Relaxed structures from a DFT study of the aqueous cleavage of the Sc-N bond of ScF2(H2O)-NHSc(OH)2(H2O) (a cluster model of ScN) by H2O2 (keeping its O-O bond); 3 further explicit waters

They can include metastable forms and fragments. Learned potentials proposed many of the starting structures.

The reactants' complex (2 F, 15 H, 1 N, 9 O and 2 Sc atoms, singlet), relaxed in B3LYP-D4 in a continuum of water:
29
pbc="F F F"
O -1.815 0.058 3.929
Sc -0.952 -0.404 2.249
O -1.15 -2.331 1.801
O 0.971 0.19 2.087
N -1.812 0.653 0.585
Sc -0.457 1.134 -1.088
O 1.023 -0.504 -0.516
F -1.289 -0.213 -2.25
F -1.371 2.734 -1.65
O -0.314 -2.861 -0.574
O -1.473 -2.726 -1.424
O 1.125 1.675 -2.578
O 3.043 -0.193 -2.365
O 0.799 2.21 0.411
H -1.734 0.837 4.495
H -1.732 -2.97 2.234
H -1.415 -1.786 -1.737
H 1.652 0.091 2.767
H -2.613 0.13 0.217
H 0.607 -1.405 -0.59
H 1.256 -0.402 0.444
H -0.695 -2.721 0.365
H -2.201 1.538 0.929
H 1.907 1.063 -2.641
H 0.861 1.895 -3.484
H 3.877 0.116 -1.979
H 2.482 -0.454 -1.598
H 0.451 3.042 0.768
H 0.971 1.604 1.193

The products' complex (2 F, 15 H, 1 N, 9 O and 2 Sc atoms, singlet), relaxed in B3LYP-D4 in a continuum of water:
29
pbc="F F F"
O -0.052 1.181 -1.325
Sc -1.382 -0.311 -0.998
O 0.031 -1.824 -1.88
O -2.704 -0.771 -2.352
N -2.813 1.159 0.016
Sc 2.598 -0.546 1.252
O 0.673 0.332 1.959
F 3.413 0.002 2.93
F 3.978 -1.83 0.743
O 3.017 1.022 0.045
O 2.263 0.11 -0.831
O 0.087 2.74 0.862
O 1.225 -2.277 1.156
O -1.147 -1.266 0.769
H -0.037 1.657 -2.168
H 0.223 -1.757 -2.829
H 1.38 0.584 -1.017
H -3.637 -0.524 -2.415
H -2.348 1.659 0.779
H 0.509 1.265 1.662
H -0.12 -0.18 1.651
H -3.164 1.874 -0.627
H -1.878 -1.636 1.284
H 0.861 3.32 0.8
H 0.038 2.272 -0.016
H 0.897 -1.872 -1.439
H 0.261 -2.048 0.968
H 1.463 -3.037 0.604
H -3.635 0.703 0.421

An intermediate (2 F, 15 H, 1 N, 9 O and 2 Sc atoms, singlet), relaxed in B3LYP-D4 in a continuum of water:
29
pbc="F F F"
O 2.152 -1.507 -2.051
Sc 1.241 -0.465 -0.629
O 1.808 1.182 0.351
O 2.114 -1.648 0.991
N -0.743 -1.027 0.017
Sc -2.01 0.64 0.735
O -3.364 2.41 1.23
F -3.506 -0.438 1.318
F -2.093 1.31 -1.139
O -0.39 2.023 1.401
O -0.788 0.968 2.345
O 0.811 -0.949 -4.301
O 1.231 -0.572 3.218
O 0.221 0.678 -2.199
H 3.067 -1.821 -2.044
H 2.298 1.913 -0.052
H 2 -2.611 0.981
H 1.805 -1.325 1.895
H -1.247 -1.473 -0.757
H -3.832 2.394 2.081
H -2.982 3.3 1.162
H -0.693 -1.736 0.755
H -0.699 0.958 -1.959
H 0.19 -1.666 -4.498
H 1.383 -1.292 -3.559
H 0.52 1.721 1.03
H 0.817 -1.181 3.848
H 0.201 0.199 -3.063
H 0.491 0.014 2.893

An intermediate (2 F, 15 H, 1 N, 9 O and 2 Sc atoms, singlet), relaxed in B3LYP-D4 in a continuum of water:
29
pbc="F F F"
O 2.962 -0.976 2.758
Sc 1.526 -0.272 1.69
O -0.209 0.997 1.854
O 0.018 -1.761 2.145
N 1.508 -0.988 -0.314
Sc -0.434 -0.797 -1.444
O -2.253 -0.617 -2.805
F -0.034 -2.351 -2.57
F 0.161 0.975 -2.14
O -1.683 -0.033 0.078
O -1.535 -1.507 0.151
O -4.033 0.396 -1.038
O 1.134 2.889 -0.638
O 2.51 1.578 1.155
H 3.348 -0.861 3.635
H -0.104 1.942 1.666
H -0.674 -1.753 1.374
H 0.301 -2.679 2.273
H 1.727 -1.99 -0.32
H -2.53 -1.426 -3.261
H -3.049 -0.289 -2.309
H 2.24 -0.549 -0.881
H 3.46 1.577 0.962
H -3.215 0.257 -0.476
H -4.695 -0.221 -0.692
H -0.885 0.623 1.153
H 0.767 2.195 -1.247
H 2.054 2.132 0.444
H 1.614 3.51 -1.205

An intermediate (2 F, 15 H, 1 N, 9 O and 2 Sc atoms, singlet), relaxed in B3LYP-D4 in a continuum of water:
29
pbc="F F F"
O 2.291 -1.396 2.224
Sc 0.796 -0.376 1.46
O -0.791 1.16 1.012
O -0.808 -1.603 1.781
N 0.911 -1.058 -0.624
Sc -0.804 -0.844 -1.979
O -2.529 -0.712 -3.488
F -0.363 -2.409 -3.059
F -0.101 0.872 -2.667
O -2.287 -0.255 -0.652
O -2.072 -1.692 -0.403
O 0.645 0.705 3.467
O 0.582 2.674 -0.87
O 2.135 1.343 0.863
H 2.768 -1.29 3.057
H -0.462 1.885 0.437
H -1.582 -1.715 0.524
H -0.666 -2.477 2.171
H 1.101 -2.065 -0.573
H -2.359 -0.855 -4.433
H -3.136 0.044 -3.44
H 1.737 -0.657 -1.079
H 3.023 1.109 0.554
H -0.197 1.134 3.691
H 0.915 0.22 4.263
H -1.454 0.669 0.442
H 0.348 2.086 -1.632
H 1.735 1.924 0.165
H 0.624 3.579 -1.211

An intermediate (2 F, 15 H, 1 N, 9 O and 2 Sc atoms, singlet), relaxed in B3LYP-D4 in a continuum of water:
29
pbc="F F F"
O 1.834 0.051 -1.898
Sc 0.156 -1.248 -1.365
O -1.397 -2.336 -0.274
O 0.484 -2.611 -2.712
N 1.277 -1.36 0.536
Sc 1.359 0.421 1.743
O 2.279 1.47 0.195
F 2.801 0.384 3.001
F -0.125 -0.17 2.91
O 0.404 3.18 0.556
O -0.083 2.144 1.437
O -2.38 -0.961 1.733
O -2.233 1.356 0.251
O -1.167 0.194 -1.806
H 2.073 0.689 -1.135
H -1.811 -1.854 0.513
H -0.961 1.861 0.995
H 0.007 -2.781 -3.535
H 2.239 -1.613 0.282
H -0.897 0.88 -2.434
H 3.204 1.739 0.295
H 1.237 2.715 0.224
H 0.924 -2.145 1.091
H -1.575 -0.746 2.262
H -2.13 -2.701 -0.793
H -2.55 -0.12 1.251
H -2.866 2.041 -0.012
H -1.868 0.939 -0.602
H 1.767 0.58 -2.708

An intermediate (2 F, 15 H, 1 N, 9 O and 2 Sc atoms, singlet), relaxed in B3LYP-D4 in a continuum of water:
29
pbc="F F F"
O 1.85 -2.379 1.386
Sc 0.441 -0.966 1.298
O -0.944 0.505 1.774
O -0.811 -1.874 -0.062
N 1.381 0.344 -0.231
Sc 0.245 1.287 -1.823
O -1.044 1.997 -0.229
F 1.016 0.19 -3.28
F 1.297 2.891 -2.07
O -1.187 -1.198 -3.121
O -1.317 -0.375 -1.94
O -1.274 2.235 -3.219
O 1.681 0.086 2.927
O -0.524 -2.059 3.084
H 2.41 -2.644 2.128
H -0.98 0.975 2.617
H -1.121 -1.071 -1.125
H -0.613 -2.768 -0.373
H 1.851 1.087 0.298
H -1.056 1.415 0.648
H -1.958 2.249 -0.43
H -0.296 -0.914 -3.441
H 2.144 -0.186 -0.665
H -2.19 1.912 -3.211
H -1.334 3.202 -3.278
H 2.642 -0.051 2.92
H 1.554 1.041 3.041
H -1.472 -1.913 3.234
H -0.393 -3.018 3.142

The products' complex (2 F, 15 H, 1 N, 9 O and 2 Sc atoms, singlet), relaxed in B3LYP-D4 in a continuum of water:
29
pbc="F F F"
O 0.616 1.368 -0.968
Sc -1.247 0.51 -1.139
O -0.566 -1.397 -1.255
O -1.615 0.92 -3.041
N -3.477 -0.176 -0.933
Sc 2.575 -0.949 1.24
O 3.497 -0.518 3.247
F 0.942 -0.317 2.192
F 3.923 -2.352 1.193
O 3.388 0.731 0.49
O 2.673 0.071 -0.614
O -2.134 2.548 -0.542
O 1.205 -2.385 0.292
O -1.311 0.287 1.102
H 0.741 2.316 -0.822
H 1.637 -3.101 -0.197
H 1.781 0.673 -0.774
H -2.431 0.747 -3.527
H -3.712 -0.851 -1.664
H 3.241 0.293 3.716
H 4.462 -0.58 3.331
H -3.713 -0.624 -0.043
H -0.448 0.048 1.543
H -1.865 2.91 0.317
H -2.021 3.274 -1.177
H -0.504 -1.812 -2.127
H -1.993 -0.238 1.545
H 0.483 -2.002 -0.341
H -4.128 0.606 -1.043

The reactants' complex (2 F, 15 H, 1 N, 9 O and 2 Sc atoms, singlet), relaxed in B3LYP-D4 in a continuum of water:
29
pbc="F F F"
O 0.315 2.655 0.499
Sc 0.478 -0.872 1.656
O -1.451 -1.224 1.049
O 1.429 -1.599 3.233
N 1.523 0.04 -0.033
Sc 0.305 1.358 -1.292
O -1.712 0.888 -0.46
F 1.726 2.316 -2.178
F -0.005 -0.13 -2.555
O -0.438 -2.564 -1.703
O -1.799 -2.503 -1.228
O 0.903 -2.851 0.623
O -1.017 2.862 -2.351
O 0.163 0.989 2.438
H 0.268 2.065 1.345
H 1.693 -2.527 3.299
H -1.7 -2.057 -0.326
H -2.172 -1.374 1.678
H 2.283 0.616 0.344
H 1.085 3.233 0.608
H -1.723 0.083 0.153
H -0.275 -1.648 -2.063
H 1.979 -0.669 -0.614
H 0.511 -2.841 -0.289
H 1.83 -3.113 0.52
H -0.697 3.311 -3.149
H -1.96 2.687 -2.497
H 0.597 1.264 3.257
H -2.137 1.606 0.034

An intermediate (2 F, 15 H, 1 N, 9 O and 2 Sc atoms, singlet), relaxed in B3LYP-D4 in a continuum of water:
29
pbc="F F F"
O 2.802 -0.321 1.236
Sc 0.87 -0.098 1.09
O -1.296 0.068 1.468
O 0.358 -2.172 0.664
N 0.685 0.275 -1.043
Sc -1.221 -0.3 -2.084
O 0.258 -1.411 -3.432
F -1.781 1.621 -1.801
F -2.27 -0.442 -3.749
O -2.416 -0.964 -0.564
O -1.529 -2.054 -1.039
O -1.066 3.24 0.113
O 0.821 -0.503 3.328
O 0.837 2.054 1.488
H 3.371 -0.549 1.981
H -1.69 -0.229 2.301
H -0.416 -2.202 -0.027
H 1.061 -2.747 0.328
H 1.473 -0.217 -1.475
H -0.162 -1.983 -4.095
H 0.976 -1.939 -3.048
H 0.859 1.267 -1.232
H 1.672 2.532 1.368
H -1.336 2.638 -0.633
H -0.802 4.072 -0.307
H -1.822 -0.379 0.7
H 1.589 -0.942 3.727
H 0.137 2.561 0.97
H 0.041 -0.876 3.768

A reactant or product on its own (2 F, 3 H, 3 O and 1 Sc atoms, singlet), relaxed in B3LYP-D4 in a continuum of water:
9
pbc="F F F"
O -1.154 0.921 1.023
O -2.018 -0.246 0.798
Sc -0.275 -0.785 -0.047
O 1.509 0.436 -0.21
F 0.393 -2.311 0.88
F -0.636 -1.214 -1.869
H -1.528 1.616 0.447
H 1.468 1.407 -0.228
H 2.242 0.176 -0.794
